Computed values

| formula | symmetry | method | calculated band gap [eV] |
|---|---|---|---|
| Sc<sub>2</sub>SeO<sub>5</sub> | Aem2, No. 39 | DD-RSH-CAM | 6.16 |